{"formula": "ordered W0.75Mo0.25O3", "sg": "P4, tetragonal", "case": "under biaxial strain of -1% in the (001) plane", "xc": "DFT-PBE", "mean atomic volume [Å^3/atom]": 14.0}
{"formula": "ScYSi", "sg": "I4/mmm, tetragonal", "xc": "DFT (LDA)", "mean atomic volume [Å^3/atom]": 21.3}